amorphous Al2O3 with 7.2 OH/nm², reaction [C2H5O]* + MoF6 → F* + [C2H5O]MoF5 at a full inhibitor layer of ethanol (bound by EtOH + OH* → C2H5O* + H2O; 5.4 per nm²), at a gas pressure of 10 Pa, in a 1.11 nm² simulation cell by transition-state theory on r²SCAN+rVV10 (remark: not checked against measurements; a higher saddle may lie on the way; from a constrained structure, not a true saddle; one patch of a glass that a learned potential made; the slab has a lower form; with estimated vibrations) → Arrhenius Ea of the reaction from the adsorbed state at 400 °C 0.31 eV, log10 of the prefactor of the reaction from the adsorbed state in s⁻¹ at 400 °C 13.2, log10 of the forward rate constant from the adsorbed state (s⁻¹) at 400 °C 10.9, log10 of the backward rate constant (s⁻¹) at 400 °C 4.1, log10 of the fraction of impinging molecules that react at 400 °C -2.4
amorphous SiO2 with 4.1 OH/nm², reaction [C2H2N3]* + Ru(tmm)(CO)3 → [C2H2N3]Ru(tmm)(CO)2* + CO (Ru(tmm)(CO)3 = tricarbonyl(trimethylenemethane)ruthenium) at a full inhibitor layer of 1,2,4-triazole (bound by triazole + OH* → C2H2N3* + H2O; 3.4 per nm²), less one molecule per cell,, at a gas pressure of 10 Pa, in a 1.45 nm² simulation cell by transition-state theory on optB88-vdW//r²SCAN+rVV10 (remark: not checked against measurements; from a constrained structure, not a true saddle; one patch of a glass that a learned potential made; the slab has a lower form; with estimated vibrations) → Arrhenius Ea of the reaction from the adsorbed state at 250 °C 1.91 eV, log10 of the forward rate constant from the adsorbed state (s⁻¹) at 250 °C -5.6, log10 of the backward rate constant (s⁻¹) at 250 °C 4.1, log10 of the fraction of impinging molecules that react at 250 °C -16.1
bare W(110) slab, reaction Mo(NMe2)4 → C8H23MoN4* + H* (by C-H scission; Mo(NMe2)4 = tetrakis(dimethylamido)molybdenum) at a full inhibitor layer of bis(dimethylamino)dimethylsilane (bound by SiMe2(NMe2)2 → SiC4H12N* + C2H6N*; 1.3 per nm²), at a gas pressure of 10 Pa, in a 1.48 nm² simulation cell by transition-state theory on optB88-vdW//r²SCAN+rVV10 (remark: not checked against measurements; with estimated vibrations) → Arrhenius Ea of the reaction from the adsorbed state at 250 °C 1.69 eV, log10 of the forward rate constant from the adsorbed state (s⁻¹) at 250 °C -7.6, log10 of the backward rate constant (s⁻¹) at 250 °C 4.6, log10 of the fraction of impinging molecules that react at 250 °C -19.3
amorphous Si3N4 surface with 4.3 NH2 nm⁻² and 4.3 NH nm⁻², reaction N-H* + Hf(NMe2)4 → N-Hf(NMe2)3* + HNMe2 (Hf(NMe2)4 = tetrakis(dimethylamido)hafnium) at a full inhibitor layer of pivalic acid (bound by tBuCOOH + NH2* → C5H9O2* + NH3; 3.4 per nm²), less one molecule per cell,, at a gas pressure of 10 Pa, in a 1.16 nm² simulation cell by transition-state theory on ωB97M-V//r²SCAN+rVV10 (remark: not checked against measurements; its edge-sharing tetrahedra may be unusually reactive; one patch of a glass that a learned potential made; the slab has a lower form; with estimated vibrations) → Arrhenius Ea of the reaction from the adsorbed state at 250 °C 2.27 eV, log10 of the forward rate constant from the adsorbed state (s⁻¹) at 250 °C -13.3, log10 of the backward rate constant (s⁻¹) at 250 °C 7.1, log10 of the fraction of impinging molecules that react at 250 °C -25.4
bare Mo(110) slab, reaction Ru(tmm)(CO)3 → C7H5O3Ru* + H* (by C-H scission; Ru(tmm)(CO)3 = tricarbonyl(trimethylenemethane)ruthenium) at a full inhibitor layer of butanal (bound by butanal → C4H7O* + ½ H2; 5.9 per nm²), less one molecule per cell,, at a gas pressure of 10 Pa, in a 1.54 nm² simulation cell by transition-state theory on rev-vdW-DF2//r²SCAN+rVV10 (remark: not checked against measurements; an unconfirmed saddle; the inhibitors move aside, over an unknown barrier; with estimated vibrations) → Arrhenius Ea of the reaction from the adsorbed state at 250 °C 1.90 eV, log10 of the forward rate constant from the adsorbed state (s⁻¹) at 250 °C -7.7, log10 of the backward rate constant (s⁻¹) at 250 °C -5.6, log10 of the fraction of impinging molecules that react at 250 °C -23.6
amorphous HfO2 with 6.7 OH/nm², reaction HfCl4 → HfCl3* + Cl* at a full inhibitor layer of (dimethylamino)trimethylsilane (bound by SiMe3(NMe2) + H* → SiC3H9* + C2H7N; 2.5 per nm²), less one molecule per cell,, at a gas pressure of 10 Pa, in a 1.19 nm² simulation cell by transition-state theory on rev-vdW-DF2//r²SCAN+rVV10 (remark: not checked against measurements; an unconfirmed saddle; one patch of a glass that a learned potential made; with estimated vibrations) → Arrhenius Ea of the reaction from the adsorbed state at 250 °C 1.00 eV, log10 of the forward rate constant from the adsorbed state (s⁻¹) at 250 °C 3.1, log10 of the gross forward rate per site in s⁻¹ at 250 °C, not corrected for the reverse reaction 3.1
bare Cu(111) slab, reaction AlMe3 → AlMe2* + Me* (AlMe3 = trimethylaluminium) at a full inhibitor layer of acetic acid (bound by AcOH → C2H3O2* + ½ H2; 6.7 per nm²), at a gas pressure of 10 Pa, in a 1.48 nm² simulation cell by transition-state theory on optB88-vdW//r²SCAN+rVV10 (remark: not checked against measurements; from a constrained structure, not a true saddle; the inhibitors move aside, over an unknown barrier; with estimated vibrations) → Arrhenius Ea of the reaction from the adsorbed state at 250 °C 0.54 eV, log10 of the forward rate constant from the adsorbed state (s⁻¹) at 250 °C 6.4, log10 of the backward rate constant (s⁻¹) at 250 °C -3.2, log10 of the fraction of impinging molecules that react at 250 °C -6.0
bare Ru(0001) slab, reaction Ru(EtCp)2 → C14H17Ru* + H* (by C-H scission; Ru(EtCp)2 = bis(ethylcyclopentadienyl)ruthenium) at a full inhibitor layer of hexanethiol (bound by HexSH → C6H13S* + ½ H2; 5.7 per nm²), less one molecule per cell,, at a gas pressure of 10 Pa, in a 1.57 nm² simulation cell by transition-state theory on r²SCAN+rVV10 (remark: not checked against measurements; with estimated vibrations) → Arrhenius Ea of the reaction from the adsorbed state at 250 °C 1.15 eV, log10 of the prefactor of the reaction from the adsorbed state in s⁻¹ at 250 °C 12.8, log10 of the forward rate constant from the adsorbed state (s⁻¹) at 250 °C 1.8, log10 of the backward rate constant (s⁻¹) at 250 °C 6.5, log10 of the fraction of impinging molecules that react at 250 °C -12.1
amorphous Ta2O5 with 4.7 OH/nm², reaction O-H* + Ru(tmm)(CO)3 → O-Ru(CO)3(tmm·H)* (Ru(tmm)(CO)3 = tricarbonyl(trimethylenemethane)ruthenium) at a full inhibitor layer of butanethiol (bound by BuSH + OH* → C4H9S* + H2O; 3.1 per nm²), less one molecule per cell,, at a gas pressure of 10 Pa, in a 1.27 nm² simulation cell by transition-state theory on rev-vdW-DF2//r²SCAN+rVV10 (remark: not checked against measurements; an unconfirmed saddle; one patch of a glass that a learned potential made; the slab has a lower form; with estimated vibrations) → Arrhenius Ea of the reaction from the adsorbed state at 250 °C 0.87 eV, log10 of the forward rate constant from the adsorbed state (s⁻¹) at 250 °C 4.0, log10 of the backward rate constant (s⁻¹) at 250 °C 6.2, log10 of the gross forward rate per site in s⁻¹ at 250 °C, not corrected for the reverse reaction -1.8